optB88-vdW//rev-vdW-DF2 predicts that H loss from cyclic CH(CH2CH3)CH2CH2CH2CH2* to cyclic C(CH2CH3)CH2CH2CH2CH2* and adsorbed H on Al-terminated NiAl(100) (remark: the same calculation in rev-vdW-DF2 missed its lab check; further bonds break past the saddle) has a forward activation barrier from the adsorbed reactant of 1.13 eV and an E_TS relative to the gas-phase reactant of 0.47 eV.

RPBE//rev-vdW-DF2 gives the reaction Rh(acac)(cod)* → Rh(acac)* + cod* on Rh(111) precovered with 11.4 Al per nm² (1.57 nm² cell, acac: acetylacetonate, cod: 1,5-cyclooctadiene) (remark: a bond is so stretched that an adsorbate may be little more than its pieces; the layer has a lower arrangement that the search missed; the barrier may be far too high, as the path may not begin at the reactant's lowest pose; the saddle has no imaginary mode on a rigid slab; the surface itself rearranges; the search may have missed a lower arrangement of the layer) a forward activation barrier from the adsorbed reactant of 0.75 eV.

optB88-vdW//rev-vdW-DF2 predicts that the reaction MoO2(acac)2* → MoO2(acac)* + acac* on Mo(110) precovered with 4.6 NH per nm² (1.75 nm² cell, acac: acetylacetonate) (remark: the same calculation in rev-vdW-DF2 missed its lab check on clean surfaces' barriers; only an estimate, as no saddle converged) has a forward activation barrier from the adsorbed reactant of 1.73 eV, an E_TS relative to the gas-phase reactant of -3.77 eV and a change in transition-state energy from the clean surface, with both energies relative to the gas of 2.15 eV.

optB88-vdW//rev-vdW-DF2 gives the decomposition CH3OH* → CH3* + OH* at 1.3 (Cp) nm⁻² precoverage on Ru(0001) (1.59 nm² cell) (remark: the same calculation in rev-vdW-DF2 missed its lab check on clean surfaces' barriers; a structure isn't fully relaxed; a lower path, on which other bonds change too, may exist) a forward activation barrier from the adsorbed reactant of 1.48 eV, an activation energy of the reverse reaction from the separately adsorbed products of 2.30 eV and an E_TS relative to the gas-phase reactant of 0.76 eV.

r2SCAN+rVV10//rev-vdW-DF2 gives the elementary step SiCl4* → SiCl3* + Cl* on TaSi2(10-12) (Si termination) with N(CH3)2 pre-adsorbed at 3.9 per nm² (1.53 nm² cell) (remark: the same calculation in rev-vdW-DF2 missed its lab check on clean surfaces' barriers; the barrier may be too low, as DFT didn't follow the whole path) a forward activation barrier from the adsorbed reactant of 1.48 eV and an E_TS relative to the gas-phase reactant of 1.05 eV.

rev-vdW-DF2 predicts that the reaction AlH3(N(CH3)3)* → AlH3* + N(CH3)3* on Al-terminated θ-CuAl2(001) precovered with 1.1 hfac per nm² (1.83 nm² cell, hfac: hexafluoroacetylacetonate) (remark: this method missed its lab check on clean surfaces' barriers; the saddle has no imaginary mode on a rigid slab) has a forward activation barrier from the adsorbed reactant of 1.06 eV and an E_TS relative to the gas-phase reactant of -0.88 eV.

r2SCAN+rVV10//rev-vdW-DF2 predicts that AlCl2I* → AlClI* + Cl* on D0₂₃-ZrAl3(110), Al-terminated (remark: the same calculation in rev-vdW-DF2 missed its lab check) has a forward activation barrier from the adsorbed reactant of 0.14 eV and an E_TS relative to the gas-phase reactant of -2.32 eV.

r2SCAN+rVV10//rev-vdW-DF2 predicts that CH2CC(a) → CH2(a) + C2(a) at the Al-terminated Ni2Al3(10-11) surface (remark: the same calculation in rev-vdW-DF2 missed its lab check) has a forward activation barrier from the adsorbed reactant of 1.30 eV.

optB88-vdW//rev-vdW-DF2 gives SiH3Cl* → SiH3* + Cl* on Si-terminated NbSi2(10-12) with 13.7 Si/nm² preadsorbed (1.53 nm² cell) (remark: the same calculation in rev-vdW-DF2 missed its lab check on clean surfaces' barriers; the layer has a lower arrangement that the search missed) a forward activation barrier from the adsorbed reactant of 0.63 eV and an E_TS relative to the gas-phase reactant of 0.16 eV.

optB88-vdW//rev-vdW-DF2 predicts that the reaction SiH3CH3* → CH3* + SiH3* on Ni/Si-terminated NiSi(111) precovered with 1.9 acac per nm² (1.54 nm² cell, acac: acetylacetonate) (remark: the same calculation in rev-vdW-DF2 missed its lab check on clean surfaces' barriers; only an estimate, as no saddle converged) has a forward activation barrier from the adsorbed reactant of 1.61 eV, an activation energy of the reverse reaction from the separately adsorbed products of 2.47 eV and an E_TS relative to the gas-phase reactant of 1.10 eV.

r2SCAN+rVV10//rev-vdW-DF2 gives SiH2SiH2(ads) → 2 SiH2(ads) on Ti5Si3(0001) with Si/Ti termination (remark: the same calculation in rev-vdW-DF2 missed its lab check; run without spin, with rev-vdW-DF2's change with spin added; the program warned about an electronic state) a forward activation barrier from the adsorbed reactant of 0.90 eV.

optB88-vdW//rev-vdW-DF2 predicts that the reaction Ir(CH2CHCH2)(CO)3* → Ir(CO)3* + CH2CHCH2* on Ir(111) precovered with 5.6 CO per nm² (1.61 nm² cell) (remark: the same calculation in rev-vdW-DF2 missed its lab check on clean surfaces' barriers; a bond is so stretched that an adsorbate may be little more than its pieces; a ligand is bound by another atom than usual; an adsorbed state may be short-lived; the barrier may be far too high, as the path may not begin at the reactant's lowest pose) has a forward activation barrier from the adsorbed reactant of 1.14 eV.